Computed values

* Pd₂Au₂Ag₃(001) surface (C2/m, #12), 12.5 Å thick film: r2SCAN meta-GGA specific surface energy 1.18 J m-2
* RhPtCu₂(11-20) surface (R3m, #160), 8.0 Å thick film: r2SCAN meta-GGA specific surface energy 2.09 J m-2
* In₃AlAs₂Sb₂(11-20) surface (P3m1, #156), 6.6 Å thick film: r2SCAN+D3(BJ)-ATM (remark: doubtful: it includes the strain energy of another functional's geometry) specific surface energy 0.51 J m-2
* MoPt₆Ni₅(001) surface (Immm, #71), 17.1 Å thick film: EAM (force field) specific surface energy 2.35 J m-2
* BaPdIn(010) surface (C2/m, #12), 4.7 Å thick film: DFT (PBEsol) specific surface energy 0.82 J m-2
* In₄GaAsSb₄(100) surface (I-4m2, #119), 6.7 Å thick film: vdW-DF-cx (remark: doubtful: it includes the strain energy of another functional's geometry) specific surface energy 0.57 J m-2
* Ru3Ir (Pmmn), (100) surface, 8.5 Å film: MS-B86bl specific surface energy 2.86 J m-2
* MgHgZnS₃(010) surface (Imm2, #44), 8.0 Å thick film: PBEsol+D3(BJ)+U (remark: doubtful: it includes the strain energy of another functional's geometry) specific surface energy 0.66 J m-2
* Ca₅Mg₄Y(110) surface (P4/mmm, #123), 8.2 Å thick film: HSEsol (remark: doubtful: it includes the strain energy of another functional's geometry) specific surface energy 0.61 J m-2
* ordered Hg₀.₂Zn₀.₈Te(100) surface (Imm2, #44), 8.7 Å thick film: DFT (PBEsol) specific surface energy 0.29 J m-2
* VCr₂(001) surface (I4/mmm, #139), 4.3 Å thick film: PET-OMat-S (machine-learned potential) specific surface energy 3.31 J m-2
* La₂Cu₃Al(10-10) surface (P6₃/mmc, #194), 9.6 Å thick film: HSE06 hybrid DFT (remark: doubtful: it includes the strain energy of another functional's geometry) specific surface energy 0.97 J m-2
* NiCuIn4 (P4/mmm), (101) surface, 14.3 Å film: HSE06 hybrid DFT (remark: doubtful: it includes the strain energy of another functional's geometry) specific surface energy 0.90 J m-2
* CaZnGe(11-20) surface (P6₃/mmc, #194), 8.5 Å thick film: BEEF-vdW (remark: doubtful: it includes the strain energy of another functional's geometry) specific surface energy 0.95 J m-2
* Cu2RhSe4 (P2/m), (001) surface, 5.7 Å film: PET-OMat-S (machine-learned potential) specific surface energy 0.44 J m-2
* MgCdHgTe₃(010) surface (Cm, #8), 6.9 Å thick film: SCAN+rVV10 (remark: doubtful: it includes the strain energy of another functional's geometry) specific surface energy 0.35 J m-2
* Cd₃HgSeTe₃(010) surface (Cm, #8), 4.5 Å thick film: PET-OMAD-S (machine-learned potential) specific surface energy 0.20 J m-2
* RuNbO₄(100) surface (P-42₁m, #113), 7.2 Å thick film: r2SCAN+D3(BJ) specific surface energy 1.77 J m-2
* La₃Cu₂Zn(110) surface (P4/mmm, #123), 7.7 Å thick film: PET-OMAD-S (machine-learned potential) specific surface energy 0.75 J m-2
* TaW₃N₄(11-20) surface (P-6m2, #187), 7.2 Å thick film: DFT-LDA (remark: doubtful: it includes the strain energy of another functional's geometry) specific surface energy 2.72 J m-2
* Sc₄C₂F(11-20) surface (R-3m, #166), 8.2 Å thick film: HISS (remark: doubtful: it includes the strain energy of another functional's geometry) specific surface energy 1.78 J m-2
* MgRhNiIn(110) surface (F-43m, #216), 8.8 Å thick film: PET-OMat-S (machine-learned potential) specific surface energy 1.18 J m-2
* ordered Mg₁.₅Zn₄.₅Al(001) surface (Immm, #71), 11.7 Å thick film: MACE-MPA-0 (machine-learned potential) specific surface energy 0.71 J m-2
* KLiZnTe2 (I-4m2), (100) surface, 8.7 Å film: DFT (PBEsol) specific surface energy 0.34 J m-2